Calculated properties

[DFT-r2SCAN] GdPtZn2 [#139]: rigidity modulus = 24 GPa, elastic modulus = 66 GPa